Computed values

According to r2SCAN+U, F6KMnRb2 (I4/m) has an electron mass (in the ab plane) of 8.1 m_e. At the r2SCAN with spin–orbit coupling level, C16H16BeN2O3 (P-1) shows a r2SCAN gap with the coupling of 2.48 eV. At the r2SCAN meta-GGA level, F6K2Pu (Immm) shows a volume of 16.8 Å³/atom. According to r2SCAN shifted to the HSE06 gap with spin–orbit coupling, K4O12SrU3 (Im-3m) has a refractive index at long wavelengths of 1.93, an electronic permittivity of 3.71, a refractive index at 589 nm of 1.98, a Abbe number of 23, an onset of direct absorption at 1 per μm of 3.64 eV and a calculated onset above band gap of 0.22 eV. Experimentally, Ca3N2 (Ia-3) has a density of 2.63 g/cm³ (given as specific gravity). According to r2SCAN meta-GGA, anti-bixbyite Ca3N2 has a shear modulus of 36.1 GPa, a Young's modulus of 93.0 GPa, a Poisson ratio of 0.29, a density of 2.66 g/cm³, a hydrostatic bulk modulus of 72.8 GPa and a universal anisotropy index of 0.00. At the r2SCAN meta-GGA level, GaAl2Ge (R3m) shows a formation energy of 0.11 eV/atom. At the r2SCAN+rVV10 level, Ca3LaTe4 (Cmmm) shows a colour CIELAB (L*) of 49, a colour CIELAB (a*) of -1, a colour CIELAB (b*) of -11 and a colour CIELAB (C*) of 11. At the r2SCAN meta-GGA level, ordered Ba0.5Ca0.5Au (P4/mmm) shows a volume of 27.4 Å³/atom.